DFT (r2SCAN) gives a LiSrBiMoO6(100) slab (space group Pna21, #33) an ionization energy of 6.96 eV.